{"compound": "clean Cu(111) surface", "system": "O atom (bonded to C and Sn, and to Cu of the surface; one of 2 alike) of intact adsorbed Sn(OMe)4, surface coverage 1.14 nm⁻²", "method": "r2SCAN+rVV10", "remark": "partly dissociated, with a bond stretched by over 18%", "internuclear distance of the oxygen-carbon bond [Å]": 1.42, "internuclear distance of the oxygen-tin bond [Å]": 2.16, "distance from adsorbate O to the bonded surface Cu atom [Å]": 2.02, "height h above the top non-H atom of the adsorbate-free slab [Å]": 2.1}
{"compound": "clean bixbyite Y2O3(111) surface", "system": "O atom (in CHO2; bonded to C, and to Y of the surface) of reacted HCOOH (split into CHO2 (on Y) and H (on O)), surface coverage 0.52 nm⁻²", "method": "r2SCAN+rVV10", "remark": "other products may be lower", "internuclear distance of the oxygen-carbon bond [Å]": 1.24, "distance from adsorbate O to the bonded surface Y atom [Å]": 2.39, "height h above the top non-H atom of the adsorbate-free slab [Å]": 1.1}
{"compound": "hydroxylated w-ZnO(0001) with a bridging OH coverage of 5.6 nm⁻²", "system": "O atom (in C3H7O; bonded to C, and to Zn of the surface; accepting 2 H bonds from O) of reacted iPrOH (split into C3H7O (on Zn) and H (on O)), surface coverage 0.92 nm⁻²", "method": "r2SCAN+rVV10", "remark": "the slab has an unscreened polarization field; other products may be lower", "internuclear distance of the oxygen-carbon bond [Å]": 1.41, "distance from adsorbate O to the bonded surface Zn atom [Å]": 1.96, "shortest H···acceptor distance among hydrogen bonds accepted from O [Å]": 1.53, "height h above the top non-H atom of the adsorbate-free slab [Å]": 0.7}